First-principles data

| crystal | symmetry | case | functional | remark | result |
|---|---|---|---|---|---|
| monoclinic HfO2 | P21/c | interstitial Ta, net spin 0 μB at charge +5 and 1 μB at charge +4 | HSE06 | the same atoms are lower as another defect; an unsure charge correction; such barriers missed their lab check, and real ones can be far lower | Marcus activation energy for electron capture by the defect in charge state +5 1.76 eV |
| InGaZnO₄ in the amorphous phase | - | O atom (neighbours Ga at 1.91 Å (which has 4 O), Ga at 1.92 Å (4 O), Ga at 1.97 Å (5 O), Zn at 2.06 Å (6 O)), defect-free, quenched sample 2, 1 eV broadening, energy scale calibrated to ZnO's measured peak | LAK with a full core hole on r²SCAN geometries | not checked against measurements; a learned potential made the glass | σ_peak (O K-edge absorption, 1st of 2 peaks) 1.08 Mb; O K-edge absorption cross section at the 2nd of 2 peaks 0.83 Mb |
| monoclinic ZrO₂ | P2₁/c | substitutional calcium on the zirconium site (Ca_Zr), in its lowest form at each charge | HSE06 | not checked against measurements | lowest eigenvalue of the elastic dipole tensor in charge state -2, with the Fermi level at the VBM (positive for lattice expansion) 4.4 eV; intermediate principal component of the defect elastic dipole in charge state -2, Fermi energy at the valence-band maximum, positive for a defect that expands the host 9.8 eV; largest eigenvalue of the defect force-dipole tensor at charge -2, with the Fermi level at the valence band edge (positive when the defect expands the lattice) 16.9 eV |
| short-circuited RhAl/BaTiO₃/RhAl (001) heterostructure with Rh-terminated RhAl and with BaTiO₃ in the tetragonal P4mm phase | - | 16 cation planes thick, ending in TiO2 below and BaO above, CsCl-type RhAl strained to fit the film, abrupt single-domain model, polarized toward the top interface, reached by spontaneous reversal from the opposite polarity, planes counted from the interface that the polarization points away from | r²SCAN+rVV10 | not checked against measurements; the electrode is strained by up to 5.7% | g(E_F) for cation layer 7 3.5e-05 per eV per cation; g(E_F) for cation layer 8 4.2e-07 per eV per cation; g(E_F) for cation layer 9 6.8e-06 per eV per cation; g(E_F) for cation layer 10 1.4e-07 per eV per cation; g(E_F) for cation layer 11 6.5e-05 per eV per cation; g(E_F) for cation layer 12 4.6e-06 per eV per cation |
| wurtzite AlN with Be on 18.8% of the cation sites and compensating vacancies on 6.25% of the N sites | - | stress-free, one quasi-random Al39Be9N45 cell | HSE06 | this method missed its lab check | calculated bandgap (counting any defect levels) 3.4 eV |
| ligand dissociation (Al(CH₃CH(CH₂)CH₃)3Cl* → Al(CH₃CH(CH₂)CH₃)2Cl* + CH₃CH(CH₂)CH₃*) on the Al/Ir termination of IrAl(110) | - | - | rev-vdW-DF2 | the path may not begin at the reactant's pose; DFT didn't follow the whole path | Al–C distance in the transition state, breaking bond 2.17 Å; imaginary frequency of the transition state (magnitude, rigid slab) 308 cm^-1; net charge on the adsorbate at the saddle point (Bader partitioning) -0.38 e; zero-point energy correction to the forward activation energy -0.08 eV |
| gaseous HfCp(NH2)3 | - | name: triamido(cyclopentadienyl)hafnium | ωB97M-V//ωB97X-D3(BJ) | - | N(2p) character of the hole left by vertical ionisation 67 %; C(2p) character of the hole left by vertical ionisation 24 %; Hf(5d) character of the hole left by vertical ionisation 7 %; r.m.s. radius of the orbital that loses an electron on vertical ionisation 2.2 Å |
| SiH₂I* on Cu(111) | - | - | rev-vdW-DF2 | - | smallest bond length between Si of the adsorbate and Cu of the surface 2.39 Å; smallest bond length between I of the adsorbate and Cu of the surface 2.79 Å; d(Si–H) in the adsorbate 1.50 Å; d(Si–I) in the adsorbate 2.92 Å |